Pb4Te3Se (P2/c) / r²SCAN+rVV10 / modulus of rigidity (G) 28 GPa / E 69 GPa
rocksalt NbC (Fm-3m) / DFT (r2SCAN) / modulus of rigidity (G) 214.7 GPa / E 524 GPa; vs experiment: shear modulus 167 GPa (average shear modulus), Young's modulus 580 GPa
SrMgP2O7 (P21/c) / DFT (r2SCAN) / modulus of rigidity (G) 43 GPa / E 106 GPa
AlZr4N3 (P63/mmc) / DFT (r2SCAN) / modulus of rigidity (G) 123 GPa / E 303 GPa
CaTiGeO5 (C2/c) / DFT (r2SCAN) / modulus of rigidity (G) 37 GPa / E 101 GPa
Mo2GaC MAX phase (P63/mmc) / DFT (PBEsol) / modulus of rigidity (G) 105 GPa / E 269 GPa
K3Mn2O8 (R-3m) / r²SCAN+U / modulus of rigidity (G) 16 GPa / E 42 GPa
Ti3InO (Pm-3m) / DFT (r2SCAN) / modulus of rigidity (G) 83 GPa / E 207 GPa